We ran r2SCAN+rVV10 on a surface Ni atom (bonded to 5 Si, and to 2 C of the adsorbate; 0.1 Å above the adsorbate-free surface's top heavy atom) beside reacted Pt(MeCp)Me3 (split into C2H6Pt (on Ni and Si), C6H7 (on Ni and Si) and CH3 (on Si)) on clean (010)-oriented NiSi surface (Pnma convention, b shorter than a and c) (adsorbed at a surface density of 0.89 × 10¹⁴ per cm²) (remark: the thin slab distorts; the surface is metastable, as it has a lower form; other products may be lower) and found that its shortest Ni–Si bond is 2.30 Å, its maximum Ni–Si bond length is 2.61 Å, its shortest Ni–C_ads bond distance is 2.23 Å and its longest Ni–C(ads) bond length is 2.24 Å.